Simulation summary

Formula	Symmetry	System	Functional	Remark	Result
α-gallium mononitride	-	B–N defect pair (B(Ga)–N(i)), charge +3, Cs symmetry, local vibrational mode: the 3rd highest of 13	r2SCAN	-	harmonic ¹⁴N → ¹⁵N isotope shift for the defect N atom -24.2 cm^-1
α-aluminum(III) oxide	R-3c	N–N defect pair (N(O)–N(O)), charge +1, C1 symmetry, local vibrational mode: the only one, mainly a stretch of N-N	r2SCAN	its lab check passed, but had no case like this	¹⁴N → ¹⁵N isotope shift of the harmonic frequency with both defect N atoms substituted -30.3 cm^-1